First-principles data

Within r²SCAN+rVV10, C15H11IO4 (P-1) is found to have a volume of 10.6 Å³ per atom. tetragonal La$_2$MgCu$_3$Ge$_4$ (P-4m2, No. 115) was studied in r²SCAN, where its volume equals 19.1 Å³ per atom.